When CsSrRhF₆ (Imma) is calculated with r²SCAN shifted to the HSE06 gap, the refractive index n (λ → ∞) is 1.57, the high-frequency dielectric constant is 2.47, the refractive index n (λ = 589 nm) is 1.59, the long-wavelength birefringence is 0.034, the double refraction for 589 nm light is 0.057 and the Abbe number V_d is 33.

When CaMgNiH₄ (P2₁3) is calculated with r²SCAN shifted to the HSE06 gap, the refractive index n (λ → ∞) is 2.41, the high-frequency dielectric constant is 5.83, the refractive index n (λ = 589 nm) is 2.66, the Abbe number V_d is 6.4, the threshold energy for direct absorption of 1 per micrometer is 3.01 eV and the computed blueshift of the absorption onset from the bandgap is 0.15 eV.